Simulation summary

1. Ti3Ga (Pm-3n), neutral Ti-on-Ga antisite, 32-atom cell, Ti-rich: r²SCAN+D3(BJ) E_f 0.5 eV
2. orthorhombic CaPdCd (No. 62), neutral antisite Ca on the Cd sublattice, 24-atom cell: r²SCAN+D3(BJ) D(E) averaged from about 0.4 eV below to about 0.4 eV above EF 0.409 states/eV per atom
3. HfTi3Bi2P2 (P3m1), (11-20) surface, 9.2 Å film: r²SCAN+D3(BJ)+SOC D(E) averaged from about 0.2 eV below to about 0.2 eV above EF 0.510 states/eV per atom
4. monoclinic SrPb2O2Cl2 (No. 12), nanosheet, 1 layer: HISS me* 0.49 m_e
5. Be3ZnSeTe3 (Pmm2): r2SCAN bulk modulus 61 GPa
6. trigonal In2AlNAs2 (No. 156), (11-20) face, 7.9 Å film: r2SCAN electron affinity χ 4.4 eV
7. tetragonal Mg2CdHgTe4 (No. 82), neutral vacant Mg site (site 2 of 2), 32-atom cell, from the pure elements: PBEsol (remark: doubtful) E_f 3.4 eV
8. cubic Tl2GeF6 (thallium hexafluorogermanate) (No. 225), O dopant on a F site, 1 in 24: HSE06 total spin magnetic moment of the cell 1 μB, maximum local spin moment 0.640 μB
9. monoclinic MnCoPt2Ni2 (No. 10): PBEsol net magnetization 1.1 μB/atom
10. tetragonal Hf4FeP (No. 124): PBEsol D(E) averaged from about 0.4 eV below to about 0.4 eV above EF 0.963 states/eV per atom
11. ZrF4 (zirconium tetrafluoride), nanosheet: optB88-vdW electron affinity χ 4.3 eV
12. Hf4TaSb4 (I4/m): PET-MAD-S 1.6 (machine-learned potential) mean atomic volume 25 A^3/atom
13. monoclinic YNbO4 (yttrium niobate) (No. 13): PBEsol bulk modulus 162 GPa
14. tetragonal Nb5Se4 (No. 87): r²SCAN+SOC (remark: doubtful: the average over energy may be far from the value at the Fermi level itself, and can even change the other way) D(E) averaged from about 0.4 eV below to about 0.4 eV above EF 0.528 states/eV per atom
15. cubic zirconium trialuminide, (111) face, 4.7 Å film: r2SCAN E_surf 1.4 J/m^2
16. tetragonal TiPd4Ni3Ge4 (No. 111), (001) face, 6.4 Å film: HISS (remark: doubtful) workfunction 4.7 eV
17. triclinic H2InAsO5 (No. 2), Zn dopant on an In site, 1 in 4: r2SCAN theoretical widest DOS gap near the Fermi level EF 2.549 eV, theoretical highest occupied to lowest unoccupied eigenvalue gap 0.682 eV
18. Zr3As2 (Pnma): r2SCAN formation energy from the elements -1.2 eV atom⁻¹
19. monoclinic As4Sb4TeSe5 (No. 10): r²SCAN+rVV10 mean atomic volume 26 A^3/atom
20. LaRh2Zn5 (Immm), Ag substituting for Zn (9-fold site), 1 in 20: WC D(E) averaged from about 0.4 eV below to about 0.4 eV above EF 0.460 states/eV per atom
21. NaNbRhIn (F-43m): r2SCAN mean atomic volume 17 A^3/atom
22. orthorhombic Cu8GaGe2 (No. 71): OFR2 D(E) averaged from about 0.4 eV below to about 0.4 eV above EF 0.278 states/eV per atom
23. KNaAl2Ge2 (P4mm), Si substituting for Ge (site 2 of 2), 6.25% Si: HSE06 theoretical highest occupied to lowest unoccupied eigenvalue gap 0.198 eV
24. rhombohedral YSc2Pd4In (No. 166), Gd dopant on an Y site, 1 in 4: HSE06 substitution energy 0.4 eV